Computed values

Na3Tl2NbSe6 in C2/m
functional: r2SCAN+rVV10
distance between the nearest niobium and selenium atoms: 2.60 Å
distance between the nearest sodium and selenium atoms: 2.91 Å
distance between the nearest thallium and selenium atoms: 2.92 Å

Pd3P2Se6S2 in P-3m1
functional: r2SCAN+rVV10 shifted to the HSE06 gap
long-wavelength refractive index: 2.74
high-frequency dielectric constant: 7.51
n at 589 nm: 3.13
Δn(λ → ∞): 0.153
optical anisotropy Δn (589 nm): 0.130
photon energy hν at the 1 per micron onset of direct absorption: 2.35 eV

Mg8PdAu2 in C2/m
functional: r²SCAN
elastic modulus c11: 87.4 GPa
elastic modulus c12: 35.2 GPa
elastic modulus c13: 40.3 GPa
elastic modulus c22: 119 GPa
elastic modulus c23: 51.9 GPa
elastic modulus c33: 101 GPa

ordered Ba2.5Sr0.5Au2 in C2/m
functional: r²SCAN
calculated band gap including spin-orbit coupling: 0.00 eV